Sc<sub>3</sub>RuCoGa<sub>4</sub> (#174) by SevenNet-l3i5 (machine-learned potential) → minimum optical phonon frequency ω<sub>min</sub> at the Γ point (imaginary modes negative) 84.37 cm^-1